r2SCAN with HSE06 band edges run on Hf7ZrO16 [P-1], Nb on Hf's site, site 2i at 0.33 0.09 0.97, in the growth that favours it most finished: formation energy with Fermi level in mid gap = -0.61 eV
r2SCAN with HSE06 band edges run on BaSi(PO₄)₂ [C2/m, #12], Pr-on-Ba substitution, in the growth limit that most favours this defect finished: formation energy with Fermi level in mid gap = 1.64 eV